DFT results

r²SCAN run on BaWCu2 [P-3m1, #164] finished: volume = 24 Å³/atom
HSE run on Sr4PbO6 [R-3c, #167] finished: volume = 16 Å³/atom